DFT results

hexagonal WFe5 (space group P-62m, #189), in the WNi5 lattice by EAM (force field) → lowest optical phonon at the zone centre (negative if imaginary) 81.40 cm⁻¹